First-principles data

formula, symmetry, case, theory, volume [A^3/atom]
V3Mo3Si2, "R32, #155", 1 + 1 superlattice, PET-OMAD-S (machine-learned potential), 13
WV4, "I4/m, #87", -, GGA-PBEsol, 14